r2SCAN run on rhombohedral Th₂C (R-3m) finished: density = 10.57 g cm⁻³, cohesive energy (E_coh) = 6.76 eV atom⁻¹